Q: What does r2SCAN+rVV10 give for AlB7N8 [Cmm2]?
A: The calculated energy gap is 4.5 eV.

Q: What does SevenNet-l3i5 (machine-learned potential) give for ordered PbZr0.5Ti0.5O3 [P4/mmm, no. 123] (relaxed from Pmmm)?
A: The formation enthalpy is -2.3 eV/atom.

Q: What does BLYP+D3 give for ordered In0.5Ga0.5N [P3m1, no. 156]?
A: The formation enthalpy is -0.3 eV/atom.

Task: estimate the HSE06@PBE result for MgSnPbBr6 (magnesium tin lead bromide) [P312, no. 149] (external pressure of 8 GPa).
Answer: calculated minimum direct band gap 2.281 eV